When Cu₁₂Si₃S₈ [No. 225] (element: Si) is calculated with an NMR calculation (GIPAW in PBEsol), the maximum span Ω of the ²⁹Si magnetic shielding tensor is 0 ppm.